{"formula": "Cd2PbSTe2", "sg": "No. 44", "xc": "DFT (PBEsol)", "calculated band gap [eV]": 1.0}
{"formula": "GaHgCl4", "sg": "No. 2", "case": "+2.4% uniaxial strain along [100]", "xc": "evGW@r2SCAN", "calculated band gap [eV]": 5.9}
{"formula": "MoTi2CN2", "sg": "No. 107", "case": "at 8 GPa", "xc": "hybrid DFT (HSE06)", "calculated band gap [eV]": 0.0}
{"formula": "TaBiSr2O6", "sg": "No. 225", "xc": "hybrid DFT (HSE06)", "calculated band gap [eV]": 3.3}